Calculated properties

The recoil ejection of SiF(OH) from the surface of rearranged form of amorphous SiO2 with free OH, then modified (added HF: 0.7 per nm²) (kick along the outward normal to the group SiF(OH) as a whole, which has 2 Si-O bonds to the surface and whose Si lies 1.39 Å below the highest atom, 1.45 nm² cell at 0 K) was studied in PBEsol on r²SCAN geometries (remark: not checked against measurements; a learned potential made the glass), where its unrelaxed removal energy of neutral SiF(OH) (all atoms fixed) equals 11.06 eV.
The recoil ejection of Br from the surface of reconstructed clean monoclinic HfO<sub>2</sub>(001) in which each replaced O then gave way to 2 Br, at 2.8 per nm² (kick along the outward normal to the Br atom, which has 1 Br-Hf bond to the surface and is outermost, 1.06 nm² cell at 0 K) was studied in HSE06 on r²SCAN geometries (remark: not checked against measurements), where its neutral Br removal energy at frozen geometry equals 4.90 eV.
The recoil ejection of N from the surface of (100) surface of molybdenum, initially bare, with 10.1 nitrogen atoms added per square nanometer (kick along the outward normal to the N atom, which has 5 N-Mo bonds to the surface and is outermost, 0.79 nm² cell at 0 K) was studied in r²SCAN+rVV10 on r²SCAN geometries (remark: the same calculation in r2SCAN missed its lab check on differences between elements' cohesive energies), where its neutral N removal energy at frozen geometry equals 7.49 eV.
The recoil ejection of N from the surface of TiN(100) with each replaced N exchanged for 3 Cl, 2.8 per nm², starting from the bare surface (kick along the outward normal to the N atom, which has 4 N-Ti bonds to the surface and lies 2.65 Å below the highest atom, 0.71 nm² cell at 0 K) was studied in r²SCAN+rVV10 on r²SCAN geometries (remark: not checked against measurements), where its neutral N removal energy at frozen geometry equals 8.36 eV.
The recoil ejection of F from the surface of p(2×2)-reconstructed Ge(100) slab (initially adsorbate-free, tilted dimers) with F added at a surface density of 1.6 nm⁻² (kick along the outward normal to the F atom, which has 1 F-Ge bond to the surface and is outermost, 1.28 nm² cell at 0 K) was studied in PBEsol on r²SCAN geometries (remark: the same calculation in r2SCAN missed its lab check on differences between elements' cohesive energies), where its neutral F removal energy at frozen geometry equals 5.16 eV.
Within RPBE on r²SCAN geometries, the recoil ejection of Br from the surface of (110) surface of aluminum, initially bare, with 4.4 bromine atoms added per square nanometer (kick along the outward normal to the Br atom, which has 1 Br-Al bond to the surface and is outermost, 0.90 nm² cell at 0 K) (remark: the same calculation in r2SCAN missed its lab check on differences between elements' cohesive energies) is found to have a neutral Br removal energy at frozen geometry of 2.88 eV.
Within RPBE on r²SCAN geometries, the recoil ejection of Si from the surface of adsorbate-free Si<sub>0.5</sub>Ge<sub>0.5</sub>(100) with p(2×2) dimer buckling (kick along the outward normal to the Si atom, which has 3 Si-Ge and 1 Si-Si bonds to the surface and lies 1.55 Å below the highest atom, 1.22 nm² cell at 0 K) (remark: not checked against measurements) is found to have a neutral Si removal energy at frozen geometry of 6.53 eV.
Within PBEsol on r²SCAN geometries, the recoil ejection of SiCl from the surface of chlorine-terminated silicon (100) in the 2×1 reconstruction (one Cl at each end of every dimer) (kick 50° from the outward normal at a random open azimuth to the group SiCl as a whole, which has 3 Si-Si bonds to the surface and whose Si lies 1.94 Å below the highest atom, 1.18 nm² cell at 0 K) (remark: the same calculation in r2SCAN missed its lab check on differences between elements' cohesive energies) is found to have an unrelaxed removal energy of neutral SiCl (all atoms fixed) of 6.16 eV.